First-principles data

Formula	Space group	Case	Method	Remark	Result
BaTi4O9	Pmmn	Mn on Ti's site, site 4e at 0.25 0.63 0.25	r²SCAN with HSE06 band edges	further charges may be stable	E_ZPL (hole capture, initial charge -1) 2.94 eV; lattice relaxation energy for hole capture by the -1 charge state 1.03 eV; avg. phonon energy (h⁺ capture at q = -1) 78 meV; Huang–Rhys factor S (lower bound, hole capture, q = -1) 13.1; classical activation energy for non-radiative capture of a hole by the defect with charge -1 0.88 eV; PL peak position for radiative hole capture by the -1 charge state 1.91 eV
AlN	-	interstitial Mg (Mgᵢ) diffusion, wurtzite, q=+2	RPA+ on HSE06's orbitals	this method missed its lab check	E_mig (within the (0 0 1) plane) 1.97 eV
triclinic C₄H₈Li₂O₈(1-11) surface	P-1, no. 2	H (out of C₂H₃) termination above HO, HO, O, C₂H₂ (out of C₂H₃) and H, from the bulk band edges	HSE06 hybrid DFT	-	ionization potential (IP) 7.45 eV
orthorhombic Bi₂Nb₂O₉Sr	-	Sr_Bi	HSE06 hybrid DFT	-	E_CBM - E(1-/1+) 2.76 eV
SrCa3F8	Pm-3m	(110) surface, ending in Ca2F4 over SrCaF4, from the bulk band edges	r2SCAN meta-GGA	-	electron affinity (EA) 0.10 eV
cubic Mo₃W(100) surface	Fm-3m, no. 225	a half-occupied layer of Mo termination above WMo	r2SCAN meta-GGA	-	outward displacement of the outermost Mo atoms relative to the slab centre -0.22 Å
tetragonal LaO₄V	-	N_O	HSE06 hybrid DFT	-	E(0/1+) - E_VBM 1.42 eV; E_CBM - E(0/1+) 3.17 eV; E(1-/0) - E_VBM 2.32 eV; E_CBM - E(1-/0) 2.26 eV
brannerite-type MgO₆V₂(010) surface	-	MgO6V2 termination above MgO6V2, from the bulk band edges	r2SCAN meta-GGA	-	ionization potential (IP) 7.52 eV
orthorhombic BFMg₂O₃	Pnma, no. 62	Fᵢ, in the growth that favours it most	r²SCAN with HSE06 band edges	further charges may be stable	defect formation energy of the +1 charge state for EF at the valence band edge 3.15 eV; defect formation energy of the 0 charge state for EF at the valence band edge 2.80 eV; defect formation energy of the -1 charge state for EF at the valence band edge 5.33 eV
SnS2	Fd-3m	N on S's site	r²SCAN with HSE06 band edges	-	FWHM at 300 K of the luminescence from hole capture by a centre of charge -1 0.42 eV
monoclinic As₂IrRhTi₂	Pm, no. 6	Se_As, site 1a at 0.37 0 0.12, in the growth that favours it most	r²SCAN with HSE06 band edges	further charges may be stable	E_form (EF at midgap) 1.17 eV
rhombohedral CaMnO₆Sr₃(10-11) surface	R-3c, no. 167	O termination above SrCa, from the bulk band edges	HSE06 hybrid DFT	-	ionization potential (IP) 4.62 eV
monoclinic C₄Ta₅Ti(100) surface	C2/m, no. 12	Ta₂C termination above TiTaC₂	r2SCAN meta-GGA	-	outward displacement of the outermost Ta atoms relative to the slab centre -0.10 Å; outward displacement of the outermost C atoms relative to the slab centre 0.12 Å
monoclinic In₃Sc₂Se₆Y	C2/m, no. 12	N_Se, site 8j at 0.24 0.17 0.21, in the growth that favours it most	r²SCAN+rVV10 with HSE06 band edges	-	defect formation energy of the 0 charge state for EF at the valence band edge 1.01 eV; defect formation energy of the -1 charge state for EF at the valence band edge 1.01 eV
CaAl2SiO6	Cc	Al on Ca's site	r²SCAN with HSE06 band edges	-	unpaired electron count at charge +1 0.00; unpaired electron count at charge 0 1; unpaired electron count at charge -1 0.00
9R-BaMnO₃(10-11) surface	-	a half-occupied layer of BaO termination above Ba, from the bulk band edges	r²SCAN+U	-	ionization potential (IP) 4.43 eV
VS	Cmcm	(021) surface, ending in half a plane of S over half a plane of V, half a plane of S and V	r2SCAN meta-GGA	-	E_surf 1.34 J m⁻²
cubic Bi₄Ge₃O₁₂	I-43d, no. 220	Sn_Bi	r²SCAN with HSE06 band edges	-	FWHM at 300 K of the luminescence from electron capture by a centre of charge 0 0.64 eV
cubic MnPt₇(100) surface	Fm-3m, no. 225	MnPt₃ termination above 4 Pt	r2SCAN meta-GGA	-	work function 5.25 eV
orthorhombic H₂O₂Sr	Pnma, no. 62	Y_Sr	HSE06 hybrid DFT	-	E(0/1+) - E_VBM 5.75 eV; E_CBM - E(0/1+) 0.17 eV; E(1-/0) - E_VBM 5.86 eV; E_CBM - E(1-/0) 0.06 eV
Ca3MgO4	Pmmm	(102) surface, ending in Ca3MgO4 over Ca3MgO4, from the bulk band edges	r2SCAN meta-GGA	-	electron affinity (EA) -0.02 eV
orthorhombic FeO₄S(110) surface	Pnma, no. 62	O termination above O	r²SCAN+U	-	position of filled surface states above the valence band edge 0.13 eV; unoccupied surface-state depth (Ec − Ess) 0.45 eV; isotropic surface stress f (tensile positive) 0.9 N/m
HfZrO4	Pc	Sc on Hf's site next to Si on Hf's site, an ordered alloy	r2SCAN meta-GGA	some electrons of Sc_Hf–Si_Hf(-2) may be the host's own	binding energy of the complex (positive if bound) for (Sc_Hf-Si_Hf)′′ formed from Sc_Hf′ + Si_Hf′ 0.05 eV
2H-WS2	P63/mmc	H on S's site	r²SCAN+rVV10 with HSE06 band edges	-	unpaired electron count at charge +1 0.00; unpaired electron count at charge 0 1; unpaired electron count at charge -1 0.00